{"compound": "PtNi3Si2", "space_group": "P4mm", "method": "MS2", "formation enthalpy [eV per atom]": -0.48}